Computed values

According to r2SCAN on HSE06 geometries, nitrogen at the oxygen position paired with scandium at the zirconium position in baddeleyite (zirconium oxide) (q = +1, S = 1/2, 3-fold coordinated O site with a mean Zr–O distance of 2.09 Å, approximate C1 symmetry) has a net spin on all the N atoms of 0.77 electrons, a net spin on all the O atoms of 0.22 electrons, a net spin on all the Sc atoms of -0.01 electrons and a net spin on all the Zr atoms of 0.02 electrons. At the DD-PBE0 on HSE06 geometries level, nitrogen at the oxygen position paired with phosphorus at the silicon position in zirconium orthosilicate (I41/amd) (q = +1, S = 1/2, approximate Cs symmetry) shows a net spin on all the N atoms of 0.84 electrons, a net spin on all the O atoms of 0.16 electrons, a net spin on all the P atoms of 0.01 electrons, a net spin on all the Si atoms of 0.00 electrons and a net spin on all the Zr atoms of -0.02 electrons.